Calculated properties

r2SCAN meta-GGA run on CaGeP2S6 (space group P1), (001) slab finished: surface energy σ = 0.02 J m-2
r2SCAN meta-GGA run on Bi4Ba3O12 (space group Pmm2) finished: calculated density = 7.67 g/cm3, energy above the lowest-energy combination of other phases = 27 meV atom⁻¹, cohesive energy per atom = 4.33 eV/atom, N(E_F) = 0.08 per eV per atom
r2SCAN meta-GGA run on Al4ZnTiHfMg (space group Pmm2) finished: cell volume per atom = 16.5 Å³ per atom
HSE06, on the structure from r2SCAN+U run on VCu3O6 (space group Cmc21) finished: high-frequency dielectric constant = 4.76
r2SCAN+rVV10 run on Pt3CuO4 (space group Cmmm) finished: formation enthalpy = -0.58 eV/atom
r2SCAN meta-GGA run on B6P (space group R-3m) finished: electronic part of the relative permittivity at the r²SCAN level = 7.29
r2SCAN+U run on FeAu2AlO4 (space group C2/m) finished: compression modulus = 178 GPa
Boltzmann equation in PET-MAD, on a structure that the potential relaxed and DFT didn't run on Cu3TaTe4 (space group P-43m), temperature: 300 finished: direction-averaged lattice thermal conductivity at room temperature from the phonon BTE with a machine-learning interatomic potential = 5.78 W m⁻¹ K⁻¹, lattice thermal conductivity along the most conductive direction at room temperature from the Boltzmann transport equation with a machine-learned potential = 5.78 W m⁻¹ K⁻¹, smallest principal value of the MLIP-based BTE lattice thermal conductivity tensor at room temperature = 5.78 W m⁻¹ K⁻¹, κ_L anisotropy (max/min) at room temperature from the phonon BTE with an ML potential = 1.00, Tr(κ_L)/3 of the isotope-pure crystal at room temperature from the phonon Boltzmann equation with an ML interatomic potential = 5.86 W m⁻¹ K⁻¹, mode-averaged relative phonon linewidth ⟨Γ/ω⟩ (MLFF + BTE, 300 K) = 1.37 %
r2SCAN+U run on Al2WO6 (space group P42/mnm), temperature: 300, grain: 20 finished: maximum directional κ_L at room temperature from the r2SCAN+U phonon Boltzmann transport equation = 15.78 W m⁻¹ K⁻¹, average κ_L at room temperature without isotope scattering (r2SCAN+U, phonon BTE) = 15.46 W m⁻¹ K⁻¹, four-phonon scattering fraction for heat-carrying modes at room temperature from the Boltzmann transport equation with r2SCAN+U = 3.0 %, phonon mean free path at 50% cumulative lattice thermal conductivity at room temperature (BTE, r2SCAN+U) = 64.0 nm, r2SCAN+U phonon thermal conductivity in the a direction at room temperature from Boltzmann transport theory = 15.78 W m⁻¹ K⁻¹, lattice contribution to the thermal conductivity along b at room temperature (Peierls–Boltzmann equation, r2SCAN with a Hubbard U correction) = 15.78 W m⁻¹ K⁻¹
r2SCAN meta-GGA run on Al4RuMo2B2 (space group Pmmn) finished: compression modulus = 208 GPa
r2SCAN meta-GGA run on Al20ScN19 (space group P3m1) finished: magnetic moment per atom = 0.00 μ_B/atom
r2SCAN meta-GGA run on AgO (space group P42/mmc) finished: magnetic moment per atom = 0.00 μ_B/atom
HSE06 hybrid DFT run on BeB38As38Te (space group P3) finished: theoretical energy gap = 1.77 eV
PBE0 run on BaSrGaNbO6 (space group F-43m) finished: magnetic moment per atom = 0.00 μ_B/atom
HSE06 hybrid DFT run on In3O3(BO3) (space group P63/m) finished: theoretical energy gap = 3.49 eV
r2SCAN meta-GGA run on TaSbO5 (space group P-1) finished: formation enthalpy = -2.27 eV/atom
r2SCAN meta-GGA run on Fe3Ge (space group Pm-3m), (110) slab finished: electron work function = 4.03 eV
Boltzmann equation in the hybrid HSE06 run on Mo2O11P2 (space group Fmm2), temperature: 300 finished: orientationally averaged κ_ph at room temperature from the BTE with HSE06 force constants = 2.47 W m⁻¹ K⁻¹, LTC in the most thermally resistive direction at room temperature from the phonon Boltzmann equation at the HSE06 level = 1.67 W m⁻¹ K⁻¹, ratio of maximum to minimum directional lattice thermal conductivity at room temperature from the Boltzmann transport equation with HSE06 = 2.32, mode-averaged relative phonon linewidth ⟨Γ/ω⟩ (HSE06 + BTE, 300 K) = 3.99 %, coherence (tunnelling) conductivity normalised to total κ_L at room temperature (HSE06 + BTE) = 20.32 %
r2SCAN meta-GGA run on Pd5Zr4Sb5 (space group I-4) finished: compression modulus = 113 GPa
r2SCAN, averaged at 300 K, over all directions run on Ag2CdGeS4 (space group Pmn21) finished: mean hole effective mass m_h* = 0.91 mₑ
r2SCAN+D4 run on ZrY2N2F2 (space group R-3m) finished: formation enthalpy = -2.80 eV/atom
HSE06 with spin-orbit coupling where it matters, at 300 K run on SiP (space group P-6c2), carriers: electrons finished: m*_DOS,e (HSE06) = 3.15 mₑ
r2SCAN's bands fitted to HSE06's (with spin-orbit coupling) run on MgAg2GeSe4 (space group I-42m), temperature: 900, bands: hse06, carriers: holes, doping: 19 finished: band gap used in the calculation (HSE06 with spin-orbit coupling) = 1.13 eV
AMSET without the carriers' screening of phonons (r2SCAN's bands fitted to HSE06's, with spin-orbit coupling) run on Cd2RaSb2 (space group Pnma), temperature: 600, bands: hse06, carriers: electrons, doping: 19 finished: AMSET-predicted Seebeck coefficient α at 600 K for 10¹⁹ cm⁻³ electron doping = -316 uV/K, n-type PF_max at 600 K calculated with AMSET = 18.7 μW/(cm K²), maximum n-type power factor along the best axis at 600 K (AMSET) = 40.9 μW/(cm K²), n-type power factor anisotropy at 600 K (AMSET, best-axis peak over worst-axis value at the same doping) = 5.5, peak n-type ZT at 600 K with an assumed lattice thermal conductivity = 0.74
r2SCAN meta-GGA run on Ga6ON5 (space group R3m) finished: rigidity modulus = 100 GPa, Young's modulus E = 255 GPa
r2SCAN meta-GGA run on Ga4CaO7 (space group C2/c), (31-1) slab finished: surface energy σ = 1.12 J m-2
r2SCAN meta-GGA run on TiPbBa2O6 (space group Amm2), (100) slab (remark: may be polar) finished: surface energy σ = 0.93 J m-2
r2SCAN's bands fitted to HSE06's (with spin-orbit coupling) run on GaSbTe (space group Pnma), temperature: 600, bands: hse06, carriers: electrons, doping: 19 finished: band gap used in the calculation (HSE06 with spin-orbit coupling) = 0.79 eV
r2SCAN+rVV10, quasi-harmonic to first order run on Sc3Ag2AsTe4 (space group R-3m) finished: r²SCAN mean coefficient of linear thermal expansion (CLTE) between 300 and 1000 K = 12.3 ppm/°C, (∂P/∂T)_V at room temperature (r2SCAN) = 2.08 MPa/K, r2SCAN-calculated mean Grüneisen constant at room temperature = 1.39, mean linear thermal expansion coefficient at room temperature from r2SCAN = 11.9 ppm/°C
r2SCAN meta-GGA run on Al2CaBa2O6 (space group R-3m) finished: compression modulus = 102 GPa
Boltzmann equation in r2SCAN+rVV10 run on Zn5Te4S (space group Imm2) finished: wave-like tunneling fraction of the lattice thermal conductivity at room temperature from the Boltzmann transport equation with r2SCAN = 1.27 %, max-to-min anisotropy ratio of the phonon thermal conductivity at room temperature from r²SCAN BTE calculations = 1.28, lowest directional κ_L at room temperature (r2SCAN, phonon BTE) = 7.91 W m⁻¹ K⁻¹, mean relative spectral width of the phonon modes at room temperature from Boltzmann transport theory at the r²SCAN level = 1.27 %, directionally averaged lattice thermal conductivity κ_L at room temperature from the r2SCAN phonon BTE = 9.02 W m⁻¹ K⁻¹
r2SCAN+D4 run on Al2Dy2TeSe5 (space group Amm2) finished: formation enthalpy = -1.43 eV/atom